DFT results

According to r2SCAN+rVV10, the scheelite-type CaWO4 (101)/rhombohedral Ba3Nb2O8 (01-12) interface has a work of separation of 1.03 J m⁻², a minimum atom–atom distance between film and substrate of 2.20 Å and a potential step due to the interface dipole of 0.112 eV.

According to r2SCAN+rVV10 with HSE06 band edges, cubic CaO (100) on top of orthorhombic ScAlN2 (110) [wurtzite (10-10)], fit 2 has a valence band offset (film relative to the substrate) of -1.46 eV and a conduction band offset (film relative to the substrate) of -0.355 eV.

At the r2SCAN+rVV10 with HSE06 band edges level, a hexagonal Cr2AlC (0001) contact to tetragonal BaO2 (001) (remark: this method failed a lab check: a barrier's change between two metals on one substrate) shows an n-SBH of 3.12 eV and a p-SBH of 0.734 eV.

According to r2SCAN+rVV10 with HSE06 band edges, cubic GaSb (110) on top of cubic GaN (110) has a valence band offset (film relative to the substrate) of 2.15 eV and a conduction band offset (film relative to the substrate) of -0.237 eV.

At the r2SCAN+rVV10 level, the trigonal MgCl2 (0001)/chalcopyrite AgGaTe2 (101) interface shows a work of separation of 0.137 J m⁻², a minimum atom–atom distance between film and substrate of 3.53 Å and a potential step due to the interface dipole of -0.0656 eV.

According to r2SCAN+rVV10, the tetragonal InGaAs2 (100) [zincblende (110)]/monoclinic La2SiO5 (10-1) interface has a work of separation of 0.836 J m⁻², a minimum atom–atom distance between film and substrate of 2.14 Å and a potential step due to the interface dipole of 1.10 eV.

According to r2SCAN+rVV10, Fm-3m Rh(100) on I4/mmm Ba2SnO4(001), fit 2 has a minimum atom–atom distance between film and substrate of 2.22 Å and a potential step due to the interface dipole of 3.25 eV.

At the r2SCAN+rVV10 with HSE06 band edges level, orthorhombic perovskite BaTiO3 (010) on top of tetragonal CuGaSe2 (110) shows a valence band offset (film relative to the substrate) of -2.95 eV and a conduction band offset (film relative to the substrate) of -0.797 eV.

At the r2SCAN+rVV10 level, the rhombohedral CrBr3 (0001)/hexagonal ZnO (0001)B interface, fit 2 shows a work of separation of 0.524 J m⁻² and a minimum atom–atom distance between film and substrate of 2.47 Å.

According to r2SCAN+rVV10 with HSE06 band edges, tetragonal LaCuOS (102) on top of tetragonal AgLaOS (102) has a valence band offset (film relative to the substrate) of 0.649 eV and a conduction band offset (film relative to the substrate) of 1.11 eV.

According to r2SCAN+rVV10 with HSE06 band edges, a cubic LuPd (100) contact to tetragonal Cu2ZnGeSe4 (001) (remark: this method failed a lab check: a barrier's change between two metals on one substrate) has an n-SBH of 0.445 eV and a p-SBH of 0.351 eV.

At the r2SCAN+rVV10 level, 1L-GeBi2Te4/1L-SnS shows an interlayer binding energy of 18.4 meV/Å², an interlayer distance of 3.37 Å and an interface dipole barrier of 0.0763 eV.

According to HSE06 + SOC, GaN/Ga0.6875Al0.3125N (substrate: AlN(0001)) (remark: this method failed a lab check: barrier for holes) has a valence band offset (first layer relative to the second layer) of 0.273 eV.

According to r2SCAN+rVV10, the cubic Ar (111)/trigonal SrMg2N2 (0001) interface has a work of separation of 0.137 J m⁻², a minimum atom–atom distance between film and substrate of 3.17 Å and a potential step due to the interface dipole of -0.748 eV.

At the r2SCAN+rVV10 level, Mo0.25W0.75Se2 on Bi2Te3 shows an interlayer binding energy of 15.3 meV/Å², an interlayer distance of 3.61 Å and an interface dipole barrier of -0.0405 eV.

According to r2SCAN+rVV10 with HSE06 band edges, a D019 Ti3Al (10-10) contact to cubic ZnTe (110) (remark: this method failed a lab check: a barrier's change between two metals on one substrate) has an n-SBH of 0.822 eV and a p-SBH of 1.21 eV.

According to r2SCAN+rVV10, Pm-3m Cu3Au(110) on Pm-3n V3Si(110) has a work of separation of 4.36 J m⁻², a minimum atom–atom distance between film and substrate of 2.45 Å and a work function difference (film minus the substrate) of 0.765 eV.

According to HSE06 + SOC, AlP0.125As0.875/Al0.875Ga0.125P0.625Sb0.375 (substrate: GaAs(001)) has a conduction band offset (second layer relative to the first layer) of -0.000518 eV, a valence band offset (first layer relative to the second layer) of -0.628 eV, a theoretical E_g(first layer) of 1.97 eV and a theoretical E_g(second layer) of 1.35 eV.

At the r2SCAN+rVV10 with HSE06 band edges level, Fm-3m Ir(111) on Fm-3m Mg2Si(111) (remark: this method failed a lab check: a barrier's change between two metals on one substrate) shows an n-SBH of 0.136 eV and a p-SBH of 0.402 eV.

According to r2SCAN+rVV10 with HSE06 band edges, a hcp Er (10-10) contact to K2NiF4-type Ba2ZrS4 (001), fit 2 (remark: this method failed a lab check: a barrier's change between two metals on one substrate; 4f levels left out) has an n-SBH of -1.34 eV and a p-SBH of 2.70 eV.

At the r2SCAN+rVV10 level, the monoclinic NbAs2 (001)/cubic LaRh2 (111) interface shows a work of separation of 3.43 J m⁻², a minimum atom–atom distance between film and substrate of 2.39 Å and a work function difference (film minus the substrate) of 2.89 eV.

According to DFT-r2SCAN, La3Mg on amorphous Al2O3 (remark: a learned potential made the glass) has a metal work function after separation from the dielectric of 2.69 eV.

At the r2SCAN+rVV10 with HSE06 band edges level, cubic NaCl (110) on top of α-ZnAl2S4 (110) shows a valence band offset (film relative to the substrate) of -1.41 eV and a conduction band offset (film relative to the substrate) of 1.86 eV.

According to DFT-r2SCAN, GaTi3N2 [P6_3/mmc, #194] has a mass density of 5.68 g cm⁻³, an E_compound − E_competing phases of 21 meV per atom, an energy of cohesion of 5.93 eV/atom and a total density of states (TDOS) at E_F of 0.58 per eV per atom.